DFT results

Compound & Symmetry & Functional & Result & observed \\
\hline
intermetallic Fe$_2$Al & P$\bar{3}$m1 & DFT (r2SCAN) & DOS within ~0.4 eV of E$_F$ 0.380 states/eV per atom; spin polarization ratio near the Fermi energy -14.71 %; maximum local spin moment 2.558 μB & - \\
CrIr2 & C2/m & DFT-PBEsol & DOS within ~0.4 eV of E$_F$ 1.001 states/eV per atom; G$_{VRH}$ 199.2 GPa; E$_{Hill}$ 498.0 GPa; ω$_{max}$(Γ) of the simulation cell 248.2 cm⁻¹; maximum local spin moment 0.790 μB; Voigt-Reuss-Hill Poisson ratio ν$_{VRH}$ 0.250 & - \\
L12 FePd$_3$ & - & HSE12 & DOS within ~0.4 eV of E$_F$ 0.324 states/eV per atom; spin polarization ratio near the Fermi energy -37.22 %; ω$_{max}$(Γ) of the simulation cell 255.7 cm⁻¹; maximum local spin moment 3.934 μB & ordered moment = 2.73 μB (AuCu3 type, for Fe, literature value, atomic order possibly incomplete) \\
La2PtSi2Ge & Pmm2 & rVV10 & DOS within ~0.4 eV of E$_F$ 0.518 states/eV per atom & - \\